Simulation summary

Within r2SCAN, orthorhombic TiNbSi (space group Pnma) is found to have a Nb–Si nearest-neighbor distance of 2.56 angstrom and a Ti–Si nearest-neighbor distance of 2.63 angstrom.